Formula	Space group	Case	Theory	Work function [eV]
Ir$_{2}$Nb$_{2}$Pr(103) surface	I4/mmm	-	GGA-PBEsol	3.6
Co$_{3}$SiY$_{2}$(10-11) surface	R-3m	-	r²SCAN	2.7
BiSc$_{2}$Te(010) surface	Pbcm	-	r²SCAN+rVV10	4.2
VFe3Al2	P-3m1	(10-13) surface	r²SCAN	4.5
BMoNb(061) surface	Cmcm	-	GGA-PBEsol	4.5
P$_{2}$Ti(101) surface	Pnma	-	r²SCAN	4.4
SrPdGa3	Cmcm	(101) surface	GGA-PBEsol	3.8
Mn2Pd3	I4/mmm	(105) surface	r²SCAN	4.6